Pr2CuO4 (I4/mmm), +1.2% shear strain between [100] and [001] by DFT (PBEsol) -> magnetization M 0.50 μB per atom
tetragonal GeFCl (No. 129) by GLLB-SC -> effective mass of electrons 0.55 m₀
tetragonal BaSr2Sn3O9 (No. 123), +3% isotropic strain within the (001) plane by DFT (PBEsol) -> computed Eg 0.60 eV
monoclinic Zn2CdHgTe4 (No. 8) by DFT (PBEsol) -> ⟨dNN⟩ (Zn site, 4-fold coordination) 2.636 Å
rhombohedral ordered Hg0.5Cd0.5Te (No. 166) by PET-MAD-S 1.6 (machine-learned potential) -> atomic volume 28.4 Å^3/atom
monoclinic ordered Ge0.5Si0.5O2 (No. 5), under uniaxial strain of +2.4% in the [100] direction by DFT (PBE) -> atomic volume 16.6 Å^3/atom
tetragonal SiC3 (No. 115), +4.5% isotropic strain within the (001) plane by DFT (PBEsol) -> cell length a 2.908 Å, c lattice constant 4.017 Å, D_calc 3.135 g/cm^3, mean NN distance 1.731 Å, distance from carbon to the closest atom in its first coordination shell 1.692 Å, longest C–neighbour distance in the first coordination sphere 1.850 Å
tetragonal ZrWO5 (No. 107) by DFT (r2SCAN) -> atomic volume 19.6 Å^3/atom
Zn3STe2 (Cm), +3% biaxial strain in the (010) plane, other dimensions held by Stillinger-Weber (force field) -> strain energy per atom 24.11 meV atom⁻¹, average in-plane normal stress (+ tensile, − compressive) 4.630 GPa
TiTa2 (P-3m1) by DFT (PBE) -> atomic volume 17.9 Å^3/atom
CdI2-type tin diselenide, (0001) biaxial strain, ε∥ = +3%, ε⊥ = 0 by PBE+D3(BJ) -> mean NN distance 2.768 Å, distance from selenium to the closest atom in its first coordination shell 2.768 Å, longest Se–neighbour distance in the first coordination sphere 2.768 Å
Co3Ir2Si10 (R-3m), -0.8% biaxial strain in the (010) plane by DFT (PBEsol) -> computed Eg 0.00 eV